Formula & Symmetry & Functional & Frequency of the highest polar LO mode [cm^-1] \\
\hline
NiTiF6 & R-3 & r2SCAN+U and HSE06 & 730 \\
monoclinic HfAg$_{2}$F$_{7}$ & C2/c, monoclinic & r2SCAN and HSE06 & 545 \\
rhombohedral FeNi$_{2}$BiO$_{6}$ & R3, rhombohedral & r2SCAN+U and HSE06 & 626 \\
triclinic Na$_{2}$B$_{2}$O$_{4}$(OH)$_{4}$·6H$_{2}$O & P-1, triclinic & r2SCAN and r2SCAN+rVV10 & 3728 \\
trigonal MnLa$_{6}$Ge$_{2}$S$_{14}$ & P3, trigonal & r2SCAN and PBEsol+U & 435 \\
monoclinic NiMgGe$_{2}$O$_{6}$ & C2/c, monoclinic & r2SCAN+U and HSE06 & 890 \\
C2H8B2F6LiNO & Cmcm & r2SCAN and r2SCAN+rVV10 & 3725 \\
orthorhombic CoLa$_{2}$O$_{4}$ & - & r2SCAN+U and HSE06 & 673 \\
monoclinic WTe$_{3}$O$_{12}$ & P2, monoclinic & r2SCAN & 935 \\
orthorhombic PdCa$_{2}$O$_{4}$ & Pbam, orthorhombic & r2SCAN & 625 \\
triclinic Ba$_{2}$P$_{2}$TeO$_{9}$ & P-1, triclinic & r2SCAN & 1173 \\
orthorhombic CuAgBaS$_{2}$ & Cmme, orthorhombic & r2SCAN & 385 \\